r2SCAN+rVV10 gives free-standing 2H-MoS2 monolayer with Ru at the S site (remark: not checked against measurements) a formation energy when neutral (from hcp Ru and α-S) of 4.77 eV.